Computed values

Task: estimate the r²SCAN result for monoclinic V8Ga2Al in C2/m, monoclinic.
Answer: logarithmic volume derivative of the magnetic moment 4.14 and bulk modulus 143 GPa

Task: estimate the r²SCAN result for tetragonal La2Ir3ZnAl4 in P-4m2, tetragonal.
Answer: plasma frequency 4.07 eV, RMS Fermi velocity 4.18 ×10⁵ m/s, product of resistivity and mean free path 13.1 ×10⁻¹⁶ Ω m², smallest principal plasma frequency 3.01 eV, ħω_p (max) 4.51 eV and ρ0λ along the best axis 10.9 ×10⁻¹⁶ Ω m²

Q: What does r2SCAN+U give for PbGaPuO5 in C2/c?
A: The number of electrons in occupied 6s states per Pb atom is 1.8, the band center ε_6s − E_VBM of occupied Pb states is -5.49 eV, the number of electrons in occupied 6p states per Pb atom is 0.8, the band center ε_6p − E_VBM of occupied Pb states is -3.10 eV, the number of electrons in occupied 4s states per Ga atom is 0.6 and the band center ε_4s − E_VBM of occupied Ga states is -6.29 eV.

Q: What does HSE give for tetragonal AgMo2SbO8 in I-4, tetragonal?
A: The calculated direct band gap is 3.26 eV, the calculated Eg^SOC is 2.71 eV and the calculated min. direct gap (incl. SOC) is 3.09 eV.

Task: estimate the r2SCAN+rVV10 result for Pa2InSb3 in P-4m2.
Answer: mean imaginary dielectric constant ε₂ due to interband transitions at wavelengths of 800 to 2500 nm 32

Task: estimate the r2SCAN shifted to the HSE06 gap+SOC result for triclinic BiSbCl6 in P1, triclinic.
Answer: RI at 589 nm (vibration direction 24° from b) 2.07, n at 589 nm along the indicatrix axis 23° from the crystallographic c axis 2.23 and refractive index n at 22° from [100] (λ = 589 nm) 2.31

Task: estimate the r²SCAN result for monoclinic Ti4IrZn in C2/m, monoclinic.
Answer: position of the reflectivity dip 400 nm and minimum reflectance of the dip 47 %

Q: What does r²SCAN give for monoclinic Fe2Pd2Au in C2/m, monoclinic?
A: The iron 3d density of states at the Fermi energy per eV per iron atom is 0.66, the palladium 4d density of states at the Fermi energy per eV per palladium atom is 0.20 and the gold 5d density of states at the Fermi energy per eV per gold atom is 0.10.

Q: What does r2SCAN+rVV10 give for rhombohedral Eu2PBr in R-3m, rhombohedral?
A: The unscreened intraband plasma energy is 0.84 eV, the lowest of the three principal unscreened plasma energies is 0.69 eV, the lowest plasmon energy is 12.58 eV, the αs (opaque sample) is 76 %, the daylight transmission at 10 nm thickness is 69 % and the hyperbolic bandwidth is 0.00 eV.

Q: What does r²SCAN give for tetragonal Nd2Ni2In in P4/mbm, tetragonal?
A: The (ρλ)_max (worst transport axis) is 18.6 ×10⁻¹⁶ Ω m².

Task: estimate the r²SCAN result for RbFeOsP2 in I-4m2.
Answer: magnetic moment per atom 0.00 Bohr magnetons per atom

Task: estimate the r²SCAN result for tetragonal NpIr2P2 in P4/nmm, tetragonal.
Answer: number of electrons in occupied 3p states per P atom 3.4 and centre of gravity of the occupied P 3p states with respect to the Fermi energy -5.39 eV

Q: What does r2SCAN+rVV10 give for FrNi2Te3 in P-3m1?
A: The volume per atom is 31.1 A^3/atom.

Task: estimate the r2SCAN+rVV10 result for trigonal NaBaYCl6 in P-31c, trigonal.
Answer: hull distance 49 meV atom⁻¹, E_coh per atom 4.38 eV atom⁻¹ and mass per unit volume 2.80 g/cm3

Task: estimate the r2SCAN+rVV10 result for monoclinic NiMnFeSe3 in P21/m, monoclinic.
Answer: density of states at the Fermi level 0.53 per eV per atom

Q: What does r²SCAN give for monoclinic Na2Ca3PaS6 in C2/m, monoclinic?
A: The Pa–S nearest-neighbor distance is 2.75 angstrom, the Ca–S nearest-neighbor distance is 2.80 angstrom and the Na–S nearest-neighbor distance is 2.88 angstrom.

Task: estimate the r2SCAN+U result for monoclinic Na2V3F8 in C2/m, monoclinic.
Answer: heat of formation -2.97 eV atom⁻¹

Task: estimate the r²SCAN result for orthorhombic HfMnB4 in Cmmm, orthorhombic.
Answer: magnitude of the spin contribution to the manganese magnetic moment in the presence of SOC 1.74 μ_B

Q: What does r²SCAN give for hexagonal Y2PdSi3 in P6/mmm, hexagonal?
A: The volume-specific absorption cross-section σ_abs/V of a small sphere in H₂O (400–700 nm) is 14 μm²/μm³ and the volume-specific absorption cross-section σ_abs/V of a small sphere in H₂O (700–1350 nm) is 5.4 μm²/μm³.

Q: What does r2SCAN+U give for monoclinic Li5Mn2CrO8 in C2/m, monoclinic?
A: The electron effective mass along b is 2.2 m₀, the effective electron mass at 2° to the c direction is 3.8 m₀ and the electron mass in a direction 2° away from the perpendicular to the b–c plane is 20 m₀.

Task: estimate the r²SCAN result for tetragonal HfTi8 in I4/mmm, tetragonal.
Answer: (ρλ)_max (worst transport axis) 8.01 ×10⁻¹⁶ Ω m²

Q: What does r²SCAN give for orthorhombic YWN3 in Cmcm, orthorhombic?
A: The single-crystal elastic constant C11 is 332 GPa, the single-crystal elastic constant C12 is 125 GPa, the single-crystal elastic constant C13 is 104 GPa, the single-crystal elastic constant C22 is 221 GPa, the single-crystal elastic constant C23 is 60.8 GPa and the single-crystal elastic constant C33 is 313 GPa.

Q: What does r2SCAN+rVV10 give for orthorhombic Ba4BiOTe in Cmcm, orthorhombic?
A: The plasma frequency is 1.98 eV, the RMS Fermi velocity is 2.82 ×10⁵ m/s, the product of resistivity and mean free path is 37.5 ×10⁻¹⁶ Ω m², the smallest principal plasma frequency is 1.30 eV, the ħω_p (max) is 2.35 eV and the ρ0λ along the best axis is 28.3 ×10⁻¹⁶ Ω m².

Task: estimate the r2SCAN+U result for Mn6SbO12 in R-3.
Answer: ⟨q_Bader⟩(Mn) 1.87 e, ⟨q_Bader⟩(Sb) 3.07 e and ⟨q_Bader⟩(O) -1.19 e